When a surface Ta atom (bonded to H and 5 N, and to Si of the adsorbate; 0.4 Å below the adsorbate-free surface's top heavy atom) beside reacted SiH3(NiPr2) (split into C6H16NSi (on N and Ta) and H (on Ta)) on bare cubic TaN(100), distorted (coverage 0.65 per nm²) is calculated with RPBE ΔSCF on r2SCAN+rVV10 geometries (remark: its lab check passed, but had no case like this; the thin slab distorts; the surface is metastable, as it has a lower form; the slab is probably too thin, so it may be 0.4 eV off; other products may be lower), the Ta 4f7/2 binding energy shift relative to the substrate peak is -0.38 eV. When a Ta atom (bonded to 5 Cl, and to O of the surface) of intact adsorbed TaCl5 on amorphous SiO2 with 4.1 OH per nm² (coverage 0.69 per nm²) is calculated with r2SCAN ΔSCF on r2SCAN+rVV10 geometries (remark: not checked against measurements; one small patch, and a learned potential made the glass; the surface is metastable, as it has a lower form; less sure for a transition metal in a compound), the ΔE_B(Ta 4f7/2) relative to Ta bound to 5 Cl in TaCl₅(g) is -0.98 eV, the initial-state term of ΔE_B(Ta 4f7/2) relative to Ta attached to 5 Cl in TaCl₅ gas is -0.32 eV and the final-state component ΔE_final of the Ta 4f7/2 shift from Ta bonded to 5 Cl in TaCl₅ gas is -0.66 eV. We ran r2SCAN ΔSCF on r2SCAN+rVV10 geometries on a Ta atom (in C10H31N5Ta, which has no bond to the surface; bonded to 5 N) of reacted Ta(NMe2)5 (turned into C10H31N5Ta (with H from the slab, with no bond to the surface)) on Ru(0001) with 1 ML of H in fcc sites (coverage 0.99 per nm²) (remark: not checked against measurements; other products may be lower; the hole is probably overscreened in this small cell; a charge-transfer final state, so the main line may lie higher; less sure for a transition metal in a compound) and found that its core-level Ta 4f7/2 binding-energy shift (relative to Ta bonded to 5 N in gaseous Ta(NMe2)5, after adding the adsorbate-free surface's work function) is 0.71 eV and its final-state (screening) part of the Ta 4f7/2 shift (relative to Ta bonded to 5 N in gaseous Ta(NMe2)5, after adding the adsorbate-free surface's work function) is -2.37 eV.